DFT results

When a Ga atom (bonded to 4 O; 3.26 Å from the defect) at an O vacancy holding two H (charge 0; as two H on metals; the missing O was bonded to 2 In and 1 Zn; nearest metals In at 2.0 Å, In at 2.4 Å, Zn at 3.2 Å, Ga at 3.3 Å and Ga at 3.6 Å) in InGaZnO4 in the amorphous state is calculated with HSE06 on r2SCAN geometries (remark: such values missed their lab check; a learned potential made the glass), the quadrupole coupling C_Q of ⁷¹Ga is 26.2 MHz.